Simulation summary

- GeSn3S5Se3 in Pm: PBE+D3(BJ) volumetric mass density 5.024 g/cm³, average nearest-neighbor distance ⟨dNN⟩ 2.561 Å, unit-cell parameter a 6.355 Å, b-axis lattice constant 3.677 Å, c-axis lattice parameter 11.68 Å, lattice angle β of the conventional cell 90.21 degrees